{"compound": "BaAg2Ge2", "system": "(100) film, about 9 Å thick, with Cu for the outermost Ag", "method": "PBEsol", "average nearest-neighbor distance [angstrom]": 2.658, "separation of the outermost nuclei along the surface normal [angstrom]": 6.840, "distance from a substituted site to the nearest host atom in the film [angstrom]": 2.427}
{"compound": "Sc4InAlN6", "space_group": "Pm", "system": "neutral N vacancy (next to 2 Al, 1 In and 3 Sc), 24-atom cell, from the pure elements", "method": "HSE06", "remark": "doubtful: it includes the strain energy of another functional's geometry", "E_f [eV]": 3.33}